Computed values

Calculations on BiPt2Te3 (P-3m1) with r2SCAN yield a theoretical density of 10.44 g/cm^3, a formation energy ΔE<sub>cp</sub> relative to the most competing phases of 1 meV per atom, an energy of cohesion of 3.81 eV/atom and a DOS at E<sub>F</sub> of 0.43 per eV per atom.
Calculations on Nb<sub>3</sub>VTe<sub>8</sub> (P-6m2) with r2SCAN+rVV10 yield a theoretical density of 6.91 g/cm^3, a formation energy ΔE<sub>cp</sub> relative to the most competing phases of 38 meV per atom, an energy of cohesion of 4.28 eV/atom and a DOS at E<sub>F</sub> of 0.41 per eV per atom.
With r2SCAN, we obtain for double perovskite Sr<sub>2</sub>CrMoO<sub>6</sub> (Fm-3m) a largest local moment of 2.19 μ_B, a magnetisation μ<sub>0M</sub> of 0.20 T, a modulus of the electron spin polarization P(E<sub>F</sub>) of 100 % and an energy of the lowest non-ferromagnetic order relative to the ferromagnetic state of 144 meV per magnetic atom.
Calculations on L12 Pt3Zn (Pm-3m) with HSE06 yield a theoretical band-gap energy of 0.00 eV.
With r2SCAN+rVV10, we obtain for Sr<sub>14</sub>Sn<sub>3</sub>As<sub>12</sub> (R3) an E<sub>b</sub> (hydrogenic donor) of 50.7 meV, an orbit radius of a donor electron in the hydrogenic model of 7.3 angstrom and an ε<sub>static</sub> (point-charge screening) of 19.9.
Calculations on MgB2C2 (Ibam) with r2SCAN yield a shear modulus of 80 GPa and a Young's modulus of 205 GPa.
Calculations on K<sub>4</sub>Ta<sub>3</sub>O<sub>10</sub> (I4/mmm) with r2SCAN yield a theoretical density of 6.01 g/cm^3, a formation energy ΔE<sub>cp</sub> relative to the most competing phases of 41 meV per atom, an energy of cohesion of 5.97 eV/atom and a DOS at E<sub>F</sub> of 0.24 per eV per atom.
Calculations on BiSb<sub>3</sub>Se<sub>6</sub> (P2<sub>1</sub>/m) with r2SCANh yield a V/N of 29.7 A^3/atom.